First-principles data

At the r²SCAN-D4//ωB97X-D3(BJ) level, the gas-phase dissociative electron attachment e⁻ + Mo(NtBu)Me2 → MoMe2⁻ + NtBu (remark: not checked against measurements; a ground state's spin is unsure) shows a thermochemical threshold energy at 0 K of 3.98 eV.
At the r²SCAN-D4//ωB97X-D3(BJ) level, the electron-attachment-induced cleavage of vapor-phase FeBr(CO)₃ into neutral Fe(CO)₃ and the atomic bromine anion (remark: not checked against measurements; a ground state's spin is unsure) shows a thermochemical threshold energy at 0 K of -0.34 eV.
According to ωB97M-V//ωB97X-D3(BJ), the gas-phase dissociative ionization e⁻ + AlMe2Et → AlMe2⁺ + C2H5 + 2 e⁻ (remark: not checked against measurements) has a thermochemical threshold energy at 0 K of 9.36 eV.
According to ωB97M-V//ωB97X-D3(BJ), the gas-phase dissociative electron attachment e⁻ + RuCp(allyl) → Ru(allyl) + Cp⁻ (remark: not checked against measurements) has a thermochemical threshold energy at 0 K of 2.55 eV.
According to PBE0-D3(BJ)//ωB97X-D3(BJ), the gas-phase dissociative ionization e⁻ + Ir(CO)3 → Ir(CO)2⁺ + CO + 2 e⁻ (remark: not checked against measurements; a ground state's spin is unsure) has a thermochemical threshold energy at 0 K of 10.08 eV.
According to PBE0-D3(BJ)//ωB97X-D3(BJ), the gas-phase dissociative electron attachment e⁻ + Ti(OMe)3 → Ti(OMe)2 + OCH3⁻ (remark: not checked against measurements) has a thermochemical threshold energy at 0 K of 3.07 eV.
At the r²SCAN-D4//ωB97X-D3(BJ) level, the gas-phase dissociative ionization e⁻ + W(OMe)3 → W(OMe)2⁺ + OCH3 + 2 e⁻ (remark: not checked against measurements) shows a thermochemical threshold energy at 0 K of 9.94 eV.
At the B2GP-PLYP-D3(BJ)//ωB97X-D3(BJ) level, the gas-phase ion-pair formation e⁻ + GaMe2Cl → GaMeCl⁺ + CH3⁻ + e⁻ (remark: not checked against measurements) shows a thermochemical threshold energy at 0 K of 10.14 eV.
At the r²SCAN-D4//ωB97X-D3(BJ) level, the reaction Si(NCO)(g) + e⁻ → Si⁺(g) + NCO⁻(g) + e⁻ (remark: not checked against measurements) shows a thermochemical threshold energy at 0 K of 9.60 eV.
According to ωB97M-V//ωB97X-D3(BJ), the gas-phase ion-pair formation e⁻ + AsI3 → AsI2⁺ + I⁻ + e⁻ (remark: not checked against measurements) has a thermochemical threshold energy at 0 K of 6.95 eV.
According to B2GP-PLYP-D3(BJ)//ωB97X-D3(BJ), the gas-phase ion-pair formation e⁻ + TeCl(OMe) → Te(OMe)⁺ + Cl⁻ + e⁻ (remark: not checked against measurements) has a thermochemical threshold energy at 0 K of 7.40 eV.
According to CCSD(T)//ωB97X-D3(BJ), the IrO(OH)⁻ + O dissociation channel of electron attachment to an isolated IrO₂(OH) molecule (remark: not checked against measurements; a large triples correction) has a thermochemical threshold energy at 0 K of 2.64 eV.